{"compound": "In4BSb5", "space_group": "R3m", "method": "HISS", "volume [Å³ per atom]": 31.1}
{"compound": "SnPbGe2", "space_group": "P3m1", "method": "DFT (PBEsol)", "lowest optical phonon at the zone centre (negative if imaginary) [cm⁻¹]": 21.62}
{"compound": "SnSi2P3", "space_group": "P1", "method": "r2SCAN+rVV10", "remark": "doubtful", "mean electron effective mass [electron masses]": 0.29}
{"compound": "Ge2AlTaO6", "space_group": "Pmm2", "method": "DFT (r2SCAN)", "density [g/cm³]": 6.305, "mean distance to the nearest neighbour [Å]": 1.881, "lattice constant a [Å]": 3.785, "lattice constant b [Å]": 7.639, "lattice constant c [Å]": 4.092, "mean distance from the Ge site to its 12 nearest neighbours [Å]": 2.715}
{"compound": "L12 PtNi3", "space_group": "Pm-3m", "system": "+2% biaxial strain in the (110) plane", "method": "MEAM (force field)", "volume [Å³ per atom]": 12.3}
{"compound": "Al3BP3Sb", "space_group": "P3m1", "method": "N12", "volume [Å³ per atom]": 19.4}
{"compound": "Ca-La-Ag-Cu compound CaLaAgCu", "space_group": "F-43m", "method": "DFT (r2SCAN)", "electron-phonon coupling constant λ": 0.515, "electrons' mean free path at 300 K [nm]": 4.892}
{"compound": "strontium copper lead telluride Sr2CuPbTe4", "space_group": "P2/m", "method": "PET-OMat-S (machine-learned potential)", "shear modulus (Hill average) [GPa]": 15.87, "Young's modulus (Hill average) [GPa]": 40.60, "Poisson's ratio (Hill average)": 0.279, "longitudinal speed of sound in a polycrystal [km/s]": 2.993, "transverse speed of sound in a polycrystal [km/s]": 1.656, "elastic Debye temperature [K]": 169.1}
{"compound": "Ta2RuAl3", "space_group": "P63/mmc", "method": "MACE-MPA-0 (machine-learned potential)", "remark": "without LO-TO splitting", "highest zone-center phonon frequency [cm⁻¹]": 438}
{"compound": "cesium silver cerium chloride CsAg2CeCl6", "space_group": "R3", "method": "DFT (PBEsol)", "density [g/cm³]": 4.168, "mean distance to the nearest neighbour [Å]": 2.767, "lattice constant a [Å]": 7.068, "lattice constant c [Å]": 19.38, "mean distance from the Ag site to its 6 nearest neighbours [Å]": 2.723}
{"compound": "cesium lithium magnesium sulfide CsLiMgS2", "space_group": "C2/m", "method": "MACE-MPA-0 (machine-learned potential)", "shear modulus (Hill average) [GPa]": 16.00, "Young's modulus (Hill average) [GPa]": 39.04, "Poisson's ratio (Hill average)": 0.220, "longitudinal speed of sound in a polycrystal [km/s]": 3.930, "transverse speed of sound in a polycrystal [km/s]": 2.355, "elastic Debye temperature [K]": 260.9}
{"compound": "lithium titanium ruthenium arsenide LiTiRuAs", "space_group": "F-43m", "method": "DFT (r2SCAN)", "hole mass (harmonic mean over directions) [m_e]": 0.766}
{"compound": "Sr3Be3SbAs2H3", "space_group": "R3", "method": "hybrid DFT (HSE06)", "hole mass (harmonic mean over directions) [m_e]": 0.721, "energy of mixing from SrBeAsH and SrBeSbH in the P3m1 structure [meV/atom]": 8.506}
{"compound": "Ca-Y-Zn compound CaYZn4", "space_group": "F-43m", "method": "hybrid DFT (HSE06)", "density of states within about 0.2 eV of the Fermi level [states/eV per atom]": 0.348}
{"compound": "titanium cobalt phosphide Ti4CoP", "space_group": "I422", "method": "r2SCAN+SOC", "volume [Å³ per atom]": 14.5}
{"compound": "Li5PS", "space_group": "P4/mmm", "system": "uniaxially strained by -0.8% along [001]", "method": "DFT (PBEsol)", "lowest optical phonon at the zone centre (negative if imaginary) [cm⁻¹]": 164.9, "mean electronic relative permittivity": 5.826, "long-wavelength refractive index (mean over directions)": 2.414, "birefringence (extraordinary less ordinary index)": -0.017}